Simulation summary

Formula; Symmetry; Functional; Average distance between Nb and its 10 nearest neighbours [Å]
TaNb2Ge6; C222; DFT-PBE; 2.810
TaNb2Si6; C222; DFT-PBE; 2.715
TiNbSi4; P2_1/m; DFT-r2SCAN; 2.700
WNbGeSi3; Pm; DFT-PBEsol; 2.688